Relaxed structures from a DFT study of Cl on C's site next to P on C's site in SiC (P63mc)

They can include metastable forms and reference structures, such as a clean host or a free molecule. Learned potentials proposed many of the starting structures, and made any amorphous part.

A periodic cell (C198ClPSi200, charge +1, net moment 1 μB), relaxed in r2SCAN:
400
Lattice="15.3893 0 0 -7.6947 13.3275 0 0 0 20.1545" pbc="T T T"
Si 6.155 0 -0.001
Si 9.234 -0.001 -0.001
Si 7.694 2.666 -0.001
Si 6.156 5.333 -0.001
Si 4.619 7.998 0
Si 7.694 7.998 0
Si 3.08 10.662 0
Si 6.156 10.661 0
Si 9.232 10.661 -0.001
C 6.155 0 1.887
C 9.233 0 1.887
C 1.54 2.661 1.876
C 4.619 2.666 1.882
C 7.693 2.666 1.887
C 10.769 2.662 1.877
C 13.848 2.661 1.877
C 0.002 5.332 1.874
C 3.085 5.335 1.873
C 6.157 5.332 1.887
C 9.229 5.333 1.882
C 12.304 5.332 1.872
C -1.541 8 1.877
C 1.544 8 1.879
C 4.619 7.998 1.889
C 7.694 7.997 1.89
C 10.769 7.998 1.884
C -3.082 10.664 1.884
C 0.002 10.665 1.883
C 3.079 10.662 1.889
C 6.156 10.661 1.89
C 9.232 10.661 1.889
C -4.618 13.324 1.884
C 4.616 13.324 1.884
C 7.694 13.321 1.879
Si 0 1.768 2.497
Si 3.083 1.773 2.505
Si 6.155 1.777 2.514
Si 9.231 1.775 2.512
Si 12.306 1.773 2.504
Si -1.544 4.443 2.486
Si 1.551 4.442 2.486
Si 4.619 4.442 2.51
Si 7.693 4.442 2.514
Si 10.764 4.438 2.496
Si -3.081 7.11 2.499
Si 0.003 7.116 2.493
Si 3.08 7.109 2.511
Si 6.156 7.108 2.518
Si 9.232 7.108 2.515
Si -4.618 9.774 2.515
Si -1.54 9.781 2.501
Si 1.54 9.775 2.513
Si 4.617 9.773 2.519
Si 7.694 9.773 2.519
Si -6.156 12.437 2.514
Si -3.079 12.44 2.514
Si -0.001 12.441 2.513
Si 3.077 12.438 2.516
Si 6.155 12.437 2.515
C -0.001 1.755 4.387
C 3.086 1.771 4.395
C 6.155 1.776 4.41
C 9.228 1.774 4.408
C 12.302 1.772 4.396
C -1.554 4.449 4.374
C 1.567 4.443 4.368
C 4.623 4.44 4.406
C 7.691 4.441 4.41
C 10.753 4.432 4.387
C -3.081 7.11 4.396
C 0.003 7.12 4.38
C 3.079 7.109 4.41
C 6.155 7.108 4.415
C 9.233 7.107 4.414
C -4.617 9.773 4.414
C -1.54 9.79 4.391
C 1.539 9.776 4.409
C 4.616 9.773 4.416
C 7.694 9.773 4.416
C -6.155 12.436 4.414
C -3.079 12.44 4.41
C -0.001 12.442 4.407
C 3.076 12.438 4.412
C 6.154 12.436 4.414
Si 0.02 5.32 4.947
Si 3.079 0 5.028
Si 6.155 0 5.031
Si 9.231 -0.001 5.03
Si 12.308 -0.001 5.028
Si -1.536 2.666 4.989
Si 1.537 2.664 4.988
Si 4.618 2.663 5.026
Si 7.692 2.664 5.03
Si 10.765 2.659 5.019
Si 3.089 5.331 5.017
Si 6.156 5.33 5.032
Si 9.226 5.328 5.027
Si 12.285 5.319 4.972
Si -4.617 7.997 5.032
Si -1.537 8.02 4.981
Si 1.539 8 5.026
Si 4.616 7.997 5.037
Si 7.694 7.996 5.036
Si -6.156 10.66 5.035
Si -3.079 10.666 5.029
Si 0.001 10.669 5.025
Si 3.077 10.662 5.034
Si 6.154 10.66 5.036
Si 7.694 13.321 5.026
C 0.032 5.375 6.842
C -0.001 0.003 6.932
C 6.155 0.001 6.923
C 9.228 -0.001 6.922
C 1.588 2.638 6.899
C 13.799 2.638 6.904
C 4.621 2.663 6.923
C 7.69 2.662 6.922
C 10.758 2.659 6.917
Si 0.001 3.546 6.935
C 3.084 5.325 6.915
C 6.156 5.329 6.924
C 9.228 5.326 6.921
C 12.283 5.309 6.862
C -4.613 7.994 6.932
C -1.539 8.03 6.869
C 1.541 8.002 6.923
C 4.616 7.996 6.93
C 7.696 7.995 6.928
C -6.155 10.661 6.928
C -3.076 10.665 6.921
C -0.002 10.67 6.914
C 3.076 10.663 6.925
C 6.156 10.661 6.928
C -4.614 13.324 6.924
C 4.61 13.323 6.924
Si -1.543 6.226 7.269
Si 1.549 0.88 7.545
Si 10.763 0.881 7.549
Si 13.838 0.876 7.545
Si 9.221 3.55 7.549
Si 12.287 3.54 7.529
Si 3.091 3.551 7.543
Si 1.561 6.229 7.543
Si 10.761 6.215 7.543
Si 0.006 8.9 7.543
Si 4.619 0.887 7.552
Si 7.691 0.887 7.554
Si 6.157 3.553 7.551
Si 4.623 6.22 7.556
Si 7.69 6.219 7.554
Si -3.078 8.896 7.555
Si 3.08 8.891 7.565
Si 6.156 8.884 7.559
Si 9.233 8.884 7.559
Si -4.615 11.548 7.551
Si 4.613 11.544 7.553
Si 7.694 11.546 7.557
Si -1.538 11.554 7.554
Si 1.538 11.552 7.553
P -1.587 6.173 9.414
C 1.675 6.247 9.422
C 0.02 8.95 9.439
C 1.55 0.86 9.456
C 4.62 0.886 9.455
C 7.691 0.888 9.454
C 10.756 0.866 9.452
C 13.836 0.853 9.455
Cl 0.003 3.537 9.456
C 9.212 3.55 9.452
C 12.244 3.497 9.455
C 3.104 3.552 9.456
C 6.161 3.556 9.452
C 4.641 6.22 9.454
C 7.682 6.221 9.452
C 10.72 6.211 9.453
C -3.089 8.929 9.46
C 3.087 8.905 9.46
C 6.16 8.885 9.454
C 9.235 8.882 9.455
C 4.617 11.541 9.451
C 7.695 11.548 9.455
C -4.622 11.552 9.451
C -1.541 11.562 9.454
C 1.545 11.56 9.452
Si 6.158 0 10.083
Si 10.701 2.616 10.09
Si 4.654 2.655 10.087
Si 7.684 2.659 10.081
Si 3.13 5.336 10.093
Si 6.16 5.334 10.082
Si 9.188 5.328 10.084
Si -4.614 8.005 10.085
Si 1.533 8.033 10.118
Si 4.618 8.003 10.081
Si 7.694 7.997 10.079
Si -3.086 10.688 10.083
Si 0.011 10.7 10.081
Si 3.08 10.664 10.082
Si 6.156 10.656 10.08
Si 9.235 10.657 10.08
Si -4.592 13.299 10.086
Si 1.526 13.318 10.082
Si 4.586 13.288 10.085
Si 7.696 13.307 10.094
Si 1.805 2.507 10.195
Si 13.583 2.496 10.194
Si 12.08 5.2 10.188
Si -1.509 8.185 10.175
Si 0.22 6.005 10.47
C 6.156 0.002 11.973
C 9.229 0 11.972
C 1.561 2.649 12.001
C 13.831 2.65 11.996
C 4.625 2.664 11.976
C 7.691 2.664 11.971
C 10.755 2.656 11.979
C 3.085 5.333 11.98
C 6.157 5.33 11.97
C 9.225 5.326 11.974
C 12.284 5.312 12.024
C -1.563 8.042 12.031
C 1.594 8.04 12.014
C 4.629 7.998 11.969
C 7.698 7.996 11.967
C 10.77 7.994 11.969
C -6.154 10.661 11.968
C -3.079 10.674 11.974
C 0.003 10.669 11.976
C 3.085 10.677 11.97
C 6.157 10.662 11.968
C -4.611 13.322 11.973
C 4.611 13.324 11.972
C 7.695 13.324 11.973
C 0.029 5.286 12.118
Si 0.003 1.761 12.615
Si 3.111 1.755 12.633
Si 6.161 1.774 12.61
Si 9.218 1.768 12.613
Si 12.276 1.755 12.633
Si -1.54 4.433 12.631
Si 4.626 4.444 12.611
Si 7.687 4.44 12.608
Si 10.739 4.426 12.644
Si -3.088 7.125 12.621
Si 3.097 7.126 12.621
Si 6.161 7.109 12.6
Si 9.23 7.108 12.602
Si 0.018 7.16 12.594
Si -4.613 9.775 12.603
Si -1.545 9.806 12.639
Si 1.558 9.796 12.623
Si 4.616 9.774 12.601
Si 7.696 9.772 12.6
Si -6.151 12.431 12.606
Si -3.073 12.44 12.609
Si -0.001 12.441 12.608
Si 3.072 12.438 12.607
Si 6.152 12.431 12.606
Si 1.571 4.43 12.654
C 0.001 1.779 14.498
C 3.084 1.772 14.511
C 6.156 1.777 14.5
C 9.229 1.775 14.503
C 12.306 1.775 14.51
C -1.543 4.44 14.51
C 1.557 4.435 14.527
C 4.621 4.441 14.501
C 7.693 4.441 14.499
C 10.762 4.436 14.519
C -3.078 7.107 14.507
C 0.003 7.129 14.508
C 3.083 7.107 14.51
C 6.158 7.108 14.495
C 9.234 7.107 14.496
C -4.615 9.774 14.496
C -1.538 9.789 14.519
C 1.539 9.787 14.511
C 4.617 9.775 14.496
C 7.695 9.774 14.493
C -6.154 12.439 14.496
C -3.077 12.441 14.501
C -0.001 12.444 14.501
C 3.077 12.442 14.499
C 6.155 12.44 14.496
Si 6.157 0.001 15.126
Si 9.232 -0.001 15.126
Si -1.54 2.666 15.13
Si 1.545 2.663 15.136
Si 4.623 2.667 15.129
Si 7.692 2.666 15.126
Si 10.763 2.661 15.136
Si 0.005 5.345 15.119
Si 3.089 5.334 15.137
Si 6.158 5.333 15.123
Si 9.226 5.333 15.129
Si 12.307 5.331 15.131
Si -4.618 7.997 15.123
Si -1.534 8.004 15.128
Si 1.54 8.005 15.127
Si 4.62 7.998 15.123
Si 7.695 7.997 15.119
Si -6.155 10.66 15.12
Si -3.079 10.666 15.13
Si 0.003 10.671 15.135
Si 3.08 10.665 15.126
Si 6.156 10.66 15.119
Si -4.614 13.322 15.129
Si 4.615 13.322 15.128
Si 7.695 13.324 15.122
C 0 -0.001 17.006
C 6.155 0.001 17.011
C 9.234 0 17.011
C -1.539 2.664 17.01
C 1.54 2.662 17.014
C 4.618 2.666 17.011
C 7.694 2.666 17.01
C 10.77 2.663 17.015
C 0.001 5.333 17.006
C 3.083 5.332 17.017
C 6.157 5.332 17.008
C 9.23 5.333 17.011
C 12.309 5.331 17.012
C -4.618 7.998 17.008
C -1.541 8 17.013
C 1.543 8.001 17.013
C 4.62 7.999 17.009
C 7.695 7.998 17.006
C -6.156 10.662 17.006
C -3.08 10.665 17.013
C 0.001 10.666 17.017
C 3.081 10.664 17.011
C 6.157 10.662 17.006
C -4.617 13.326 17.011
C 4.617 13.326 17.01
Si 1.539 0.885 17.64
Si 4.617 0.888 17.64
Si 7.694 0.889 17.641
Si 10.772 0.886 17.641
Si 13.851 0.886 17.638
Si 0.001 3.556 17.636
Si 3.08 3.555 17.641
Si 6.157 3.556 17.64
Si 9.231 3.555 17.641
Si 12.31 3.554 17.639
Si -1.538 6.222 17.636
Si 1.541 6.223 17.637
Si 4.621 6.223 17.64
Si 7.693 6.222 17.639
Si 10.77 6.222 17.638
Si -3.08 8.887 17.639
Si 0.002 8.887 17.64
Si 3.081 8.887 17.64
Si 6.157 8.886 17.639
Si 9.232 8.886 17.637
Si -4.619 11.55 17.641
Si 4.619 11.549 17.64
Si 7.695 11.548 17.636
Si -1.54 11.552 17.642
Si 1.541 11.551 17.642
C 1.538 0.885 19.53
C 4.616 0.888 19.532
C 7.695 0.889 19.533
C 10.773 0.886 19.531
C 13.851 0.886 19.529
C 0 3.554 19.527
C 3.079 3.554 19.53
C 6.156 3.556 19.532
C 9.232 3.555 19.531
C 12.31 3.553 19.528
C -1.54 6.22 19.527
C 1.541 6.221 19.528
C 4.621 6.223 19.53
C 7.693 6.222 19.531
C 10.769 6.222 19.528
C -3.081 8.887 19.531
C 0.001 8.887 19.531
C 3.082 8.887 19.532
C 6.157 8.886 19.532
C 9.232 8.886 19.531
C -4.619 11.55 19.532
C 4.619 11.549 19.532
C 7.694 11.548 19.529
C -1.54 11.551 19.534
C 1.541 11.551 19.533
Si 1.539 2.663 20.146
Si 10.771 2.664 20.147
Si 13.85 2.663 20.145
Si 0.001 5.333 20.143
Si 3.082 5.334 20.145
Si 9.231 5.333 20.15
Si 12.308 5.333 20.142
Si -1.54 7.999 20.145
Si 1.542 7.999 20.148
Si 7.694 13.323 20.148
Si 4.618 2.666 20.151
Si 10.77 7.998 20.15
Si -3.081 10.663 20.152
Si 0.001 10.663 20.151
Si -4.618 13.326 20.152
Si 4.617 13.325 20.152

A periodic cell (C198ClPSi200), relaxed in r2SCAN:
400
Lattice="15.3893 0 0 -7.6947 13.3275 0 0 0 20.1545" pbc="T T T"
Si 6.155 0.001 0
Si 9.233 0.001 -0.001
Si 7.694 2.668 0
Si 6.158 5.334 -0.002
Si 4.62 7.998 -0.002
Si 7.695 7.997 0
Si -3.078 10.663 0
Si 0 10.662 0
Si 3.079 10.661 0
C 6.156 0.001 1.887
C 9.234 0.001 1.887
C -1.539 2.666 1.875
C 1.55 2.669 1.865
C 4.622 2.669 1.88
C 7.695 2.668 1.888
C 10.765 2.671 1.873
C 0.008 5.34 1.865
C 3.094 5.341 1.86
C 6.16 5.335 1.887
C 9.234 5.334 1.887
C 12.302 5.341 1.862
C -4.618 7.999 1.886
C -1.54 8 1.879
C 1.544 8 1.88
C 4.622 8 1.887
C 7.696 7.998 1.89
C -6.155 10.661 1.886
C -3.077 10.663 1.887
C 0 10.663 1.887
C 3.079 10.662 1.888
C 6.158 10.662 1.887
C -4.615 13.326 1.879
C 4.617 13.32 1.873
C 7.698 13.315 1.862
Si 0.017 1.762 2.469
Si 3.087 1.776 2.508
Si 6.157 1.778 2.516
Si 9.232 1.778 2.515
Si 12.294 1.768 2.485
Si 4.621 4.446 2.511
Si 7.697 4.445 2.519
Si 10.773 4.445 2.509
Si -1.544 4.466 2.469
Si 1.56 4.456 2.482
Si -3.078 7.113 2.509
Si 0.003 7.118 2.508
Si 3.082 7.111 2.511
Si 6.158 7.11 2.52
Si 9.234 7.11 2.519
Si -4.616 9.775 2.516
Si -1.538 9.774 2.516
Si 1.54 9.775 2.516
Si 4.619 9.775 2.519
Si 7.696 9.775 2.519
Si -6.152 12.438 2.509
Si -3.077 12.44 2.516
Si 0 12.439 2.516
Si 3.078 12.438 2.515
Si 6.158 12.439 2.509
C 0.024 1.738 4.344
C -1.562 4.484 4.344
C 1.595 4.476 4.349
C 3.087 1.776 4.39
C 6.158 1.777 4.41
C 9.232 1.778 4.411
C 12.291 1.766 4.364
C 4.628 4.445 4.411
C 7.698 4.444 4.416
C 10.771 4.445 4.41
C -3.079 7.116 4.408
C 0.003 7.117 4.39
C 3.085 7.118 4.411
C 6.158 7.11 4.416
C 9.235 7.109 4.416
C -4.615 9.775 4.411
C -1.539 9.775 4.412
C 1.539 9.777 4.41
C 4.619 9.777 4.416
C 7.696 9.775 4.416
C -6.15 12.435 4.408
C -3.077 12.439 4.412
C -0.001 12.439 4.41
C 3.077 12.438 4.411
C 6.156 12.437 4.41
Si -1.507 2.685 4.818
Si 3.08 0.009 5.027
Si 6.156 0.001 5.033
Si 9.232 0 5.031
Si 1.521 2.698 4.992
Si 4.617 2.664 5.027
Si 7.693 2.665 5.035
Si 10.77 2.667 5.026
Si -3.085 5.342 5.017
Si 0.019 5.301 4.992
Si 3.094 5.341 5.019
Si 6.161 5.332 5.037
Si 9.233 5.332 5.04
Si -4.616 8.002 5.033
Si -1.531 7.995 5.027
Si 1.537 7.999 5.027
Si 4.619 8.002 5.037
Si 7.696 7.998 5.039
Si -6.151 10.661 5.033
Si -3.076 10.664 5.033
Si 0 10.663 5.033
Si 3.076 10.662 5.035
Si 6.155 10.662 5.04
Si -7.689 13.317 5.017
Si 4.616 13.325 5.026
Si 0.215 3.679 6.789
C 1.681 2.617 6.91
C 4.645 2.664 6.924
C 7.681 2.662 6.924
C 10.713 2.665 6.927
C 3.081 5.334 6.931
C 6.157 5.333 6.93
C 9.229 5.334 6.934
C -3.101 5.382 6.925
C 0.029 5.479 6.91
C -4.623 8.013 6.925
C -1.543 8.01 6.925
C 1.551 8.023 6.924
C 4.619 7.998 6.93
C 7.695 7.997 6.93
C -6.145 10.649 6.925
C -3.076 10.664 6.925
C -0.003 10.664 6.925
C 3.067 10.653 6.924
C 6.155 10.657 6.934
C -7.663 13.283 6.925
C -4.608 13.318 6.925
C -1.539 13.325 6.925
C 1.531 13.324 6.919
C 4.586 13.277 6.927
P 13.793 2.633 6.971
Si 1.563 0.88 7.558
Si 4.621 0.888 7.553
Si 7.69 0.885 7.558
Si 10.754 0.879 7.57
Si 3.131 3.548 7.553
Si 6.163 3.554 7.554
Si 9.189 3.551 7.571
Si -1.535 6.245 7.558
Si 4.623 6.224 7.558
Si 7.691 6.223 7.562
Si 1.559 6.27 7.553
Si 10.75 6.258 7.562
Si -3.08 8.894 7.552
Si 0.001 8.89 7.553
Si 3.081 8.892 7.554
Si 6.156 8.881 7.562
Si 9.233 8.885 7.56
Si -4.611 11.545 7.552
Si 1.533 11.549 7.558
Si 4.591 11.514 7.571
Si 7.716 11.513 7.562
Si -1.539 11.551 7.555
Si 13.848 0.622 7.657
Si 12.079 3.686 7.657
C 10.731 0.865 9.449
C 13.858 0.781 9.494
C 1.546 0.868 9.467
C 4.618 0.886 9.456
C 7.683 0.886 9.456
C 9.214 3.546 9.467
Cl 0.006 3.558 9.482
C 3.117 3.563 9.463
C 6.163 3.557 9.454
C 12.221 3.615 9.494
C -1.554 6.237 9.467
C 4.621 6.223 9.457
C 7.694 6.222 9.457
C 10.764 6.232 9.461
C 1.566 6.25 9.463
C -3.086 8.891 9.454
C -0.002 8.889 9.456
C 3.084 8.891 9.454
C 6.156 8.884 9.457
C 9.232 8.885 9.457
C -4.617 11.541 9.454
C -1.543 11.549 9.455
C 1.531 11.543 9.456
C 4.599 11.539 9.467
C 7.701 11.538 9.461
Si 12.264 0.007 10.145
Si 10.754 2.622 10.145
Si 4.66 2.658 10.089
Si 7.692 2.663 10.086
Si 3.098 5.343 10.097
Si 6.161 5.333 10.081
Si 9.227 5.323 10.084
Si 12.288 5.353 10.12
Si -1.552 8.031 10.089
Si 1.554 8.038 10.089
Si 4.62 8.002 10.081
Si 7.694 7.997 10.081
Si 10.764 8.001 10.086
Si -3.078 10.663 10.081
Si -0.003 10.666 10.082
Si 3.073 10.662 10.086
Si 6.145 10.662 10.084
Si 9.233 10.653 10.086
Si -4.594 13.3 10.089
Si -1.537 13.324 10.082
Si 1.519 13.317 10.082
Si 7.701 13.297 10.12
Si 1.798 2.527 10.191
Si 0.01 5.626 10.191
Si 13.248 2.319 10.34
C -1.52 2.677 12.04
C 1.562 2.656 12
C 4.623 2.662 11.976
C 7.681 2.661 11.975
C 10.714 2.677 12.021
C 3.081 5.334 11.977
C 6.155 5.331 11.97
C 9.228 5.336 11.972
C 12.305 5.336 11.993
C 0.002 5.357 12
C -4.618 7.999 11.973
C -1.545 8.005 11.977
C 1.538 8.005 11.976
C 4.616 7.998 11.97
C 7.694 7.997 11.969
C -6.155 10.661 11.973
C -3.081 10.661 11.97
C -0.006 10.662 11.972
C 3.066 10.653 11.975
C 6.156 10.656 11.972
C -4.613 13.319 11.977
C -1.543 13.324 11.972
C 1.53 13.323 11.977
C 4.597 13.272 12.021
C 7.695 13.321 11.993
Si -0.003 1.773 12.617
Si 3.107 1.759 12.63
Si 6.158 1.772 12.607
Si 9.21 1.775 12.624
Si 12.274 1.756 12.559
Si -1.544 4.443 12.617
Si 1.549 4.449 12.612
Si 4.625 4.442 12.606
Si 7.695 4.438 12.602
Si 10.751 4.44 12.62
Si -3.084 7.115 12.613
Si -0.002 7.143 12.63
Si 3.081 7.116 12.606
Si 6.155 7.109 12.6
Si 9.23 7.108 12.6
Si -4.618 9.773 12.604
Si -1.543 9.781 12.607
Si 1.535 9.779 12.607
Si 4.613 9.777 12.602
Si 7.692 9.771 12.6
Si -6.154 12.432 12.614
Si -3.074 12.433 12.607
Si -0.004 12.437 12.604
Si 3.063 12.42 12.624
Si 6.142 12.423 12.62
C 0.002 1.774 14.502
C 3.082 1.773 14.509
C 6.153 1.774 14.5
C 9.221 1.769 14.512
C 12.296 1.769 14.493
C -1.542 4.447 14.502
C 1.537 4.442 14.495
C 4.617 4.441 14.497
C 7.693 4.44 14.496
C 10.769 4.444 14.508
C -3.08 7.112 14.503
C -0.002 7.115 14.509
C 3.076 7.11 14.497
C 6.154 7.108 14.494
C 9.231 7.108 14.495
C -4.618 9.774 14.497
C -1.542 9.775 14.499
C 1.534 9.774 14.5
C 4.613 9.775 14.496
C 7.693 9.773 14.495
C -6.154 12.436 14.503
C -3.079 12.437 14.499
C -0.006 12.436 14.5
C 3.064 12.433 14.512
C 6.155 12.436 14.508
Si 12.302 0.002 15.119
Si 1.536 2.662 15.123
Si 4.621 2.665 15.126
Si 7.691 2.663 15.125
Si 10.769 2.658 15.119
Si 13.835 2.657 15.109
Si -0.005 5.331 15.123
Si 3.079 5.333 15.119
Si 6.158 5.331 15.118
Si 9.231 5.331 15.121
Si 12.307 5.333 15.124
Si -1.545 8.002 15.127
Si 1.54 8.002 15.126
Si 4.617 7.999 15.118
Si 7.694 7.997 15.118
Si 10.769 7.998 15.12
Si -3.08 10.661 15.122
Si -0.003 10.663 15.123
Si 3.074 10.661 15.125
Si 6.154 10.661 15.121
Si 9.232 10.659 15.12
Si -4.616 13.321 15.127
Si -1.54 13.326 15.123
Si 1.53 13.323 15.131
Si 7.693 13.324 15.124
C 6.154 0 17.01
C 1.54 2.666 17.005
C 4.618 2.666 17.008
C 7.691 2.666 17.011
C 10.767 2.665 17.009
C 13.847 2.664 17
C -3.08 5.333 17.008
C 0 5.332 17.005
C 3.079 5.332 17.002
C 6.156 5.332 17.004
C 9.23 5.332 17.006
C -4.619 7.998 17.006
C -1.54 7.999 17.009
C 1.54 7.998 17.008
C 4.617 7.998 17.004
C 7.693 7.997 17.006
C -6.156 10.66 17.006
C -3.079 10.662 17.008
C -0.002 10.662 17.01
C 3.076 10.66 17.011
C 6.154 10.659 17.006
C -7.695 13.326 17.008
C -4.616 13.326 17.009
C 1.534 13.326 17.016
C 4.613 13.324 17.009
Si 1.539 0.887 17.634
Si 4.617 0.889 17.639
Si 7.693 0.889 17.641
Si 10.77 0.888 17.637
Si 13.847 0.888 17.631
Si -0.003 3.553 17.63
Si 3.079 3.555 17.633
Si 6.156 3.556 17.638
Si 9.231 3.555 17.636
Si 12.308 3.552 17.631
Si -1.541 6.221 17.634
Si 1.54 6.221 17.633
Si 4.62 6.222 17.632
Si 7.694 6.221 17.637
Si 10.768 6.221 17.634
Si -3.081 8.886 17.638
Si 0 8.886 17.639
Si 3.079 8.885 17.638
Si 6.156 8.885 17.637
Si 9.232 8.885 17.637
Si -4.618 11.549 17.638
Si 1.538 11.55 17.641
Si 4.616 11.549 17.636
Si 7.693 11.547 17.634
Si -1.54 11.551 17.639
C 1.541 0.888 19.524
C 4.618 0.89 19.53
C 7.694 0.89 19.534
C 10.771 0.888 19.53
C 13.85 0.887 19.523
C 0.001 3.555 19.521
C 3.082 3.558 19.521
C 6.157 3.557 19.53
C 9.23 3.557 19.528
C 12.31 3.555 19.523
C -1.539 6.222 19.524
C 1.544 6.223 19.521
C 4.624 6.224 19.522
C 7.695 6.222 19.531
C 10.767 6.224 19.524
C -3.08 8.886 19.53
C 0.001 8.886 19.53
C 3.081 8.886 19.53
C 6.157 8.885 19.531
C 9.233 8.885 19.53
C -4.617 11.549 19.53
C 1.539 11.55 19.534
C 4.617 11.547 19.528
C 7.695 11.545 19.524
C -1.539 11.551 19.532
Si 3.078 0 20.149
Si -1.54 2.666 20.14
Si 1.544 2.668 20.139
Si 4.619 2.669 20.15
Si 10.769 2.668 20.144
Si 0.004 5.335 20.139
Si 3.087 5.337 20.138
Si 12.306 5.336 20.137
Si -1.54 7.998 20.149
Si 1.542 7.998 20.15
Si 4.617 13.324 20.144
Si 7.695 13.321 20.137
Si 9.232 5.333 20.152
Si -4.618 7.998 20.152
Si -6.156 10.661 20.152
Si 6.156 10.661 20.152
